Calculated properties

At the SevenNet-l3i5 (machine-learned potential) level, In4NSbAs2 (Pmm2) shows a max. Γ phonon freq. (computed cell) of 354.8 cm-1 and a mixing energy relative to In4NSb3 and In4NAs3 in the Pmm2 structure of -2.037 meV/atom.
According to rVV10, Sc2O2IBr (No. 12) has a max. Γ phonon freq. (computed cell) of 568.7 cm-1.
According to r2SCAN meta-GGA, ScSO (Cm) has a max. Γ phonon freq. (computed cell) of 667.1 cm-1.
At the GGA-PBEsol level, AuFrS (No. 63) shows a max. Γ phonon freq. (computed cell) of 339.2 cm-1.
At the r2SCAN meta-GGA level, In2Au2Te3Se (No. 1) shows a max. Γ phonon freq. (computed cell) of 193.7 cm-1 and a mixing energy relative to AuInTe2 and AuInSe2 in the P1 structure of 14.94 meV/atom.
At the r2SCAN meta-GGA level, MgCdZnTe3 (Imm2) shows a max. Γ phonon freq. (computed cell) of 275.4 cm-1.
According to MACE-MPA-0+D3(BJ) (machine-learned potential), dibismuth tritelluride (No. 12) has a max. Γ phonon freq. (computed cell) of 159.0 cm-1.
According to r2SCAN meta-GGA, BiLi2Rb4Sb (No. 38) has a max. Γ phonon freq. (computed cell) of 426.9 cm-1 and a mixing energy relative to Rb2LiBi and Rb2LiSb in the Cmcm structure of 0.255 meV/atom.
At the GGA-PBEsol level, HgZnCd3Se4Te (No. 8) shows a max. Γ phonon freq. (computed cell) of 209.3 cm-1 and a mixing energy relative to Cd3Hg2Se4Te and Cd3Zn2Se4Te in the Cm structure of 4.689 meV/atom.
According to PET-OMAD-S (machine-learned potential), Ta2HfC2 (No. 12) has a max. Γ phonon freq. (computed cell) of 694.9 cm-1.
At the PET-MAD-S 1.6 (machine-learned potential) level, ZnPt3Sr2 (No. 166) shows a max. Γ phonon freq. (computed cell) of 195.5 cm-1.
At the r2SCAN meta-GGA level, ScInAlGaN4 (Cm) shows a max. Γ phonon freq. (computed cell) of 680.8 cm-1.
According to HSE06 hybrid DFT, Au2Rb2SeS (No. 38) has a max. Γ phonon freq. (computed cell) of 334.4 cm-1.
According to HISS, SnInAg (No. 46) (remark: doubtful: differences from other cells or methods may come from unequal k-meshes, smearings or other settings) has a max. Γ phonon freq. (computed cell) of 164.9 cm-1.
At the MACE-MPA-0 (machine-learned potential) level, Ca2Mg2AgAu3Zn2 (C2) shows a max. Γ phonon freq. (computed cell) of 225.1 cm-1 and a mixing energy relative to CaMgAu2Zn and CaMgAg2Zn in the I-4m2 structure of -2.961 meV/atom.
According to r2SCAN meta-GGA, ZnBe3Te4 (No. 215) has a max. Γ phonon freq. (computed cell) of 493.0 cm-1 and a mixing energy relative to ZnTe and BeTe in the F-43m structure of 17.36 meV/atom.
According to r2SCAN meta-GGA, Rb2PdH4 (P42/mnm) has a max. Γ phonon freq. (computed cell) of 1875 cm-1.
At the PET-MAD-S 1.6 (machine-learned potential) level, Sc3SiTeSe (No. 44) shows a max. Γ phonon freq. (computed cell) of 346.3 cm-1 and a mixing energy relative to Sc3SiSe2 and Sc3SiTe2 in the Immm structure of 17.92 meV/atom.
According to r2SCAN meta-GGA, Zn2SO (No. 26) has a max. Γ phonon freq. (computed cell) of 489.4 cm-1 and a mixing energy relative to ZnO and ZnS in the P63mc structure of 70.65 meV/atom.
According to MACE-MPA-0 (machine-learned potential), PbInSb (No. 156) has a max. Γ phonon freq. (computed cell) of 106.0 cm-1.
According to SevenNet-l3i5 (machine-learned potential), InAlBa2O5 (No. 42) has a max. Γ phonon freq. (computed cell) of 761.0 cm-1.
According to MACE-MPA-0 (machine-learned potential), SnCu2Rh (No. 12) has a max. Γ phonon freq. (computed cell) of 201.6 cm-1.
At the r2SCAN meta-GGA level, CoFeBa4O6 (No. 12) shows a max. Γ phonon freq. (computed cell) of 488.5 cm-1, a largest local magnetic moment (spin contribution) of 3.307 μ_B and a mixing energy relative to Ba2FeO3 and Ba2CoO3 in the Immm structure of -25.37 meV/atom.
According to PET-OMat-S (machine-learned potential), In3AlN2PAs (No. 8) has a max. Γ phonon freq. (computed cell) of 657.5 cm-1 and a mixing energy relative to In4N2PAs and Al4N2PAs in the Cm structure of -38.78 meV/atom.
At the r2SCAN meta-GGA level, CdZnGeSe4 (No. 82) shows a max. Γ phonon freq. (computed cell) of 279.0 cm-1 and a mixing energy relative to Cd2GeSe4 and Zn2GeSe4 in the I-42m structure of 1.196 meV/atom.
According to r2SCAN meta-GGA, Cs2RbKI4 (Cmmm) has a max. Γ phonon freq. (computed cell) of 87.88 cm-1 and a mixing energy relative to Rb3KI4 and Cs3KI4 in the Cmmm structure of 11.62 meV/atom.
At the PET-OMAD-S (machine-learned potential) level, SrLuCuS3 (Cmcm) shows a max. Γ phonon freq. (computed cell) of 293.3 cm-1.
At the rigid-ion Morse (force field) level, SnTiO4 (No. 109) shows a max. Γ phonon freq. (computed cell) of 896.3 cm-1 and a mixing energy relative to SnO2 and TiO2 in the P42/mnm structure of 10.70 meV/atom.
At the r²SCAN+D4 level, Rb2TeS2F4 (C2/m) shows a max. Γ phonon freq. (computed cell) of 472.5 cm-1.
At the r2SCAN meta-GGA level, AgNa3Cl3Br (No. 221) shows a max. Γ phonon freq. (computed cell) of 210.1 cm-1 and a mixing energy relative to Na4Cl3Br and Ag4Cl3Br in the Pm-3m structure of 9.842 meV/atom.
According to EAM (force field), Al4AuAg3 (No. 107) has a max. Γ phonon freq. (computed cell) of 235.7 cm-1.
At the r2SCAN meta-GGA level, ordered PbS0.75Te0.25 (No. 65) shows a max. Γ phonon freq. (computed cell) of 203.2 cm-1.